Simulation summary

Crystal, Case, Theory, Remark, Shortest bond from adsorbate Zr to surface F [Å], Shortest bond from adsorbate N to surface Ga [Å], Largest change in Zr-N bond length on adsorption [Å], Largest change in C-N bond length on adsorption [Å], Largest change in C-H bond length on adsorption [Å]
"Zr(NMe2)4 adsorbed on fluorinated β-Ga2O3(010), with 2.9 terminal F and 8.7 bridging F per nm²", "molecular adsorption, coverage 0.73 nm⁻²", r2SCAN+rVV10, "the surface is metastable, as it has a lower form; a bond of the surface opens", 2.16, 2.00, 0.227, 0.041, -0.014